First-principles data

We ran HSE06 hybrid DFT on interstitial H near the interface of SiO2 on Si(001) under 1.5% biaxial tension (8.2 Å into the Si from interface 1, bonded to 2 Si at charge +1, bonded to 1 Si at charge -1) (remark: one site in one model; this method missed its lab check) and found that its transition level above valence band of Si (+1/-1) is 0.69 eV, its transition level below conduction band of Si (+1/-1) is 0.19 eV, its transition level above valence band of amorphous SiO2 (+1/-1) is 4.19 eV and its transition level below conduction band of amorphous SiO2 (+1/-1) is 3.29 eV.